Task: estimate the transition-state theory on optB88-vdW//r2SCAN+rVV10 result for the reaction Hf(NEtMe)4 → Hf(NEtMe)3* + NEtMe* (Hf(NEtMe)4 = tetrakis(ethylmethylamido)hafnium) at a full inhibitor layer of 3-hexyne (bound by hexyne → C6H9* + ½ H2; 3.4 per nm²), less one molecule per cell, on bare W(110) surface (1.48 nm² cell, gas at 10 Pa) (remark: not checked against measurements; from a constrained structure, not a true saddle; the final products' energy is unknown; with estimated vibrations).
Answer: log10 of the net rate per site in s⁻¹ at 150 °C, ignoring competing reactions -55.5, log10 of the net rate per site in s⁻¹ at 250 °C, ignoring competing reactions -46.2 and log10 of the net rate per site in s⁻¹ at 350 °C, ignoring competing reactions -39.9

Task: estimate the transition-state theory on r2SCAN+rVV10 result for the reaction [C2H3O2]* + Ru(EtCp)2 → EtCp* + [C2H3O2]Ru(EtCp) (Ru(EtCp)2 = bis(ethylcyclopentadienyl)ruthenium) at a full inhibitor layer of acetic acid (bound by AcOH + OH* → C2H3O2* + H2O; 3.4 per nm²), less one molecule per cell, on non-crystalline SiO2 with 4.1 surface OH groups per square nanometer (1.45 nm² cell, gas at 10 Pa) (remark: not checked against measurements; from a constrained structure, not a true saddle; one patch of a glass that a learned potential made; the slab has a lower form; with estimated vibrations).
Answer: log10 of the net rate per site in s⁻¹ at 150 °C, ignoring competing reactions -30.9, log10 of the net rate per site in s⁻¹ at 250 °C, ignoring competing reactions -25.6 and log10 of the net rate per site in s⁻¹ at 350 °C, ignoring competing reactions -22.0